{"compound": "Al1 Cu2 Ga1 O4", "space_group": "No. 164", "system": "neutral aluminum monovacancy (V_{Al}), supercell of 32 atoms", "method": "DFT (PBEsol)", "net spin moment of the cell [μB]": 3, "largest spin moment on one atom [μB]": 0.236}